First-principles data

When HF-mediated Si–N bond cleavage in the Si(NHSiH3)2(NH2)-NH2 cluster model of SiN_x in water (3 additional explicit water molecules, 1 M etchant, associative mechanism) is calculated with LC-ωPBE-D3(BJ)/SMD//B3LYP-D4 (remark: this method missed its lab check; ωB97M-V's Si-N barriers are far below those from measured etch rates), the Gibbs free energy barrier at 25 °C (largest rise from the reactants or any preceding minimum) is 26.4 kJ/mol and the log10(k_Eyring/s⁻¹) per bond at 25 °C with 1 mol/L etchant is 8.2. When Si–Si bond rupture in aqueous medium with HF2⁻ as the etching species (silicon represented by the cluster Si(OH)2F–SiH3) (3 additional explicit water molecules, 1 M etchant, associative mechanism) is calculated with ωB97M-V/C-PCM//B3LYP-D4 (remark: this method missed its lab check), the Gibbs free energy barrier at 25 °C (largest rise from the reactants or any preceding minimum) is 59.4 kJ/mol and the log10(k_Eyring/s⁻¹) per bond at 25 °C with 1 mol/L etchant is 2.4. When aqueous-phase silicon–nitrogen bond scission by HF in silicon oxynitride modeled as the Si(OSiH3)2(NH2)-NHSiH3 cluster (3 extra explicit H2O, [etchant] = 1 M, second alternative to the lowest path found, associative) is calculated with PBE0-D3(BJ)/SMD//B3LYP-D4 (remark: this method missed its lab check; ωB97M-V's Si-N barriers are far below those from measured etch rates), the Gibbs free energy barrier at 25 °C (largest rise from the reactants or any preceding minimum) is 66.7 kJ/mol. When HBr-mediated Al–O bond scission in the Al2O3 model cluster Al(OH)2(H2O)-OAl(OH)2(H2O) in water (pathway via initial coordination of the entering group to the metal, an alternative to the lowest one located, 3 additional explicit waters, preassembled etchant at 1 mol/L) is calculated with PBE0-D3(BJ)/SMD//B3LYP-D4 (remark: this method missed its lab check; the metal has fewer neighbors than in many solids, so may react far more easily than its film; the metal may hold too few waters; ωB97M-V's barriers on metals are below measured ones; forms with a further bridge, which can be much lower, were left out), the Gibbs free energy barrier at 25 °C (largest rise from the reactants or any preceding minimum) is 52.7 kJ/mol. We ran PBE0-D3(BJ)/SMD//B3LYP-D4 on the aqueous cleavage of the Si-Si bond of Si(OH)3-SiH3 (a cluster model of silicon) by HCl (3 further explicit waters, etchant at 1 mol/L, its parts already together, direct path with no adduct) (remark: this method missed its lab check) and found that its Gibbs free energy barrier at 25 °C (largest rise from the reactants or any preceding minimum) is 122.3 kJ/mol and its per-bond log10 TST rate (rate in s⁻¹) for 1 M preassociated etchant at T = 25 °C is -8.6. We ran DLPNO-CCSD(T)/CBS//B3LYP-D4 plus ωB97M-V/SMD solvation on the aqueous cleavage of the Si-C bond of SiF3-CH(SiH3)2 (a cluster model of SiC or SiCO) by OH⁻ (3 further explicit waters, etchant at 1 mol/L, associative path) (remark: this method missed its lab check) and found that its Gibbs free energy barrier at 25 °C (largest rise from the reactants or any preceding minimum) is 125.0 kJ/mol and its log10(k_Eyring/s⁻¹) per bond at 25 °C with 1 mol/L etchant is -9.1. We ran LC-ωPBE-D3(BJ)/SMD//B3LYP-D4 on Si–O bond cleavage in Si(OH)2F-OSi(OH)3 (a cluster model of SiO2) by HF2⁻ in aqueous solution (3 additional explicit water molecules, 1 M etchant, associative mechanism) (remark: this method missed its lab check) and found that its Gibbs free energy barrier at 25 °C (largest rise from the reactants or any preceding minimum) is 45.6 kJ/mol and its log10(k_Eyring/s⁻¹) per bond at 25 °C with 1 mol/L etchant is 4.8. We ran LC-ωPBE-D3(BJ)/SMD//B3LYP-D4 on the aqueous oxidation of the Ge-H bond of GeH(GeH3)2-H (a cluster model of germanium) by HO2⁻ (6 further explicit waters, etchant at 1 mol/L, one-step oxidation) (remark: this method missed its lab check; ωB97M-V's barriers for Ge and SiGe are far above those from measured etch rates) and found that its Gibbs free energy barrier at 25 °C (largest rise from the reactants or any preceding minimum) is 155.3 kJ/mol and its log10(k_Eyring/s⁻¹) per bond at 25 °C with 1 mol/L etchant is -14.4. We ran r2SCAN-D4/SMD//B3LYP-D4 on the aqueous cleavage of the Si-O bond of Si(OH)F2-OSiH3 (a cluster model of SiO2) by water (helped by ethylenediamine) (3 further explicit waters, etchant at 1 mol/L, associative path) (remark: this method missed its lab check) and found that its activation free energy at 25 °C (largest rise from the reactants or any earlier minimum, on or off the pathway) is 40.7 kJ/mol and its log10(k_Eyring/s⁻¹) per bond at 25 °C with 1 mol/L etchant is 5.7. When the aqueous cleavage of the Si-H bond of Si-H at a corner of a ten-atom cage cut from silicon and capped with H, as on a (111) face (a cluster model of silicon) by F⁻ (3 additional explicit water molecules, 1 M etchant, associative mechanism) is calculated with LC-ωPBE-D3(BJ)/SMD//B3LYP-D4 (remark: this method missed its lab check), the Gibbs free energy barrier at 25 °C (largest rise from the reactants or any preceding minimum) is 147.8 kJ/mol and the log10(k_Eyring/s⁻¹) per bond at 25 °C with 1 mol/L etchant is -13.1. When the aqueous cleavage of the In-Sb bond of In(OH)2(H2O)-SbH2 (a cluster model of InSb) by HCl (3 further explicit waters, etchant at 1 mol/L, its parts already together, a path on which the metal first binds the new group) is calculated with r2SCAN-D4/SMD//B3LYP-D4 (remark: this method missed its lab check; the metal has fewer neighbors than in many solids, so may react far more easily than its film; the metal may hold too few waters; ωB97M-V's barriers on metals are below measured ones), the Gibbs free energy barrier at 25 °C (largest rise from the reactants or any preceding minimum) is 125.5 kJ/mol and the per-bond log10 TST rate (rate in s⁻¹) for 1 M preassociated etchant at T = 25 °C is -9.2. We ran ωB97M-V/SMD//B3LYP-D4 on the reaction of the F⁻ anion with Si(NH2)3–N(CH3)SiH3 (model compound for SiCN) that cleaves the Si–N linkage in water (3 additional explicit water molecules, 1 M etchant, associative mechanism) (remark: this method missed its lab check; ωB97M-V's Si-N barriers are far below those from measured etch rates) and found that its Gibbs free energy barrier at 25 °C (largest rise from the reactants or any preceding minimum) is 78.7 kJ/mol, its log10(k_Eyring/s⁻¹) per bond at 25 °C with 1 mol/L etchant is -1.0 and its dilute-limit log k at 25 °C (k = second-order Eyring rate constant per bond in M⁻¹ s⁻¹) is -1.0.